Calculated properties

r²SCAN gives Sm2Co5Ga2 in R-3m (remark: 4f moments left out) a d ln M/d ln V of 1.35 and a bulk modulus of 115 GPa.
r²SCAN predicts that Pt₂Fe in P-62m, No. 189 has a d ln M/d ln V of 0.26 and a bulk modulus of 231 GPa.
r²SCAN predicts that WV₂P₃ in Pmc2₁, No. 26 has a d ln M/d ln V of 14.5 and a bulk modulus of 171 GPa.
r²SCAN predicts that Sn₂Rh₄Ni₂B in I4/mmm, No. 139 has a d ln M/d ln V of 1.73 and a bulk modulus of 208 GPa.
r²SCAN predicts that PtRh₆Mn in P4/mmm, No. 123 has a d ln M/d ln V of 0.82 and a bulk modulus of 247 GPa.
r²SCAN predicts that Rb3Sr(BO3)2 in P-3m1 has a d ln M/d ln V of 0.06 and a bulk modulus of 31.5 GPa.
r²SCAN predicts that Mg₇Ba₆ in R-3m, No. 166 has a d ln M/d ln V of 2.59 and a bulk modulus of 16.2 GPa.
r²SCAN predicts that Zn₃MnLa₂Ge₄ in P-4m2, No. 115 has a d ln M/d ln V of 0.52 and a bulk modulus of 76.6 GPa.
r²SCAN gives Mg2MnTi3S8 in R-3m a d ln M/d ln V of 0.12 and a bulk modulus of 79.8 GPa.
r²SCAN gives CuBa₂O₂Se in P4/mmm, No. 123 a d ln M/d ln V of -0.81 and a bulk modulus of 67.0 GPa.
r²SCAN gives Ir₂Co₃Nb₃ in Pmmm, No. 47 a d ln M/d ln V of 5.00 and a bulk modulus of 228 GPa.
r²SCAN predicts that GaCrNb₆ in Pm-3, No. 200 has a d ln M/d ln V of 2.24 and a bulk modulus of 167 GPa.
r²SCAN predicts that Mn₂Y₂Ge₂C in C2/m, No. 12 has a d ln M/d ln V of 1.13 and a bulk modulus of 94.6 GPa.
r2SCAN+rVV10 predicts that Gd4Sb3 in I-43d has a d ln M/d ln V of 0.03 and a bulk modulus of 69.1 GPa.
r²SCAN predicts that TiAgZn in P4/nmm has a d ln M/d ln V of 2.15 and a bulk modulus of 108 GPa.
r²SCAN predicts that Zr₂HfSc₆ in C2/m, No. 12 has a d ln M/d ln V of 0.67 and a bulk modulus of 66.9 GPa.
r²SCAN gives V6AuSi in Pm-3 a d ln M/d ln V of 1.36 and a bulk modulus of 204 GPa.
r²SCAN predicts that RhNiCo₆ in P-6m2, No. 187 has a d ln M/d ln V of 0.71 and a bulk modulus of 219 GPa.
r²SCAN gives ReHoSr₂O₆ in Fm-3m, No. 225 (remark: 4f moments left out) a d ln M/d ln V of 0.08 and a bulk modulus of 163 GPa.
r²SCAN predicts that Cr₃Se₂S₂ in C2/m, No. 12 has a d ln M/d ln V of 0.32 and a bulk modulus of 73.4 GPa.
r2SCAN+rVV10 predicts that Y₄SiSb₂ in I-42d, No. 122 has a d ln M/d ln V of 1.62 and a bulk modulus of 70.1 GPa.
r²SCAN predicts that VFe6Si in P4/mmm has a d ln M/d ln V of 1.28 and a bulk modulus of 154 GPa.
r2SCAN+U gives BaNd2Mn2O7 in I4/mmm (remark: 4f moments left out) a d ln M/d ln V of 0.30 and a bulk modulus of 158 GPa.
r²SCAN predicts that TiNbVSn in F-43m has a d ln M/d ln V of 1.51 and a bulk modulus of 135 GPa.